Calculated properties

Within r2SCAN meta-GGA, Be2C in #225 is found to have a bulk modulus of 204 GPa.